HSE06 on r2SCAN geometries run on a-InGaZnO₄ model prepared by cooling at 270 K/ps, In atom (neighbours O at 2.06, 2.07, 2.09, 2.18 and 2.46 Å; nearest metal In at 3.15 Å; 2.09 Å from the defect) at an O vacancy (charge +1; the missing O was bonded to 2 In and 1 Ga; nearest metals In at 2.0 Å, In at 2.1 Å, Ga at 2.3 Å, Ga at 3.5 Å and In at 3.8 Å) (remark: a learned potential made the glass; this form is never the stable one in HSE06) finished: net s spin on the atom (in its PAW sphere) = 0.008 electrons, net p spin on the atom (in its PAW sphere) = 0.006 electrons, net d spin on the atom (in its PAW sphere) = 0.003 electrons
transition-state theory on HSE06-D3(BJ)//r2SCAN+rVV10 run on a-SiO₂ with a surface OH coverage of 4.1 per nm², tris(cyclopentadienyl)lanthanum adsorbed, 1.45 nm² surface unit cell, gas-phase pressure of 10 Pa (remark: not checked against measurements; one patch of a glass that a learned potential made; the slab has a lower form) finished: log10 of the equilibrium fractional coverage by the intact molecule, ignoring reactions (250 °C) = -0.1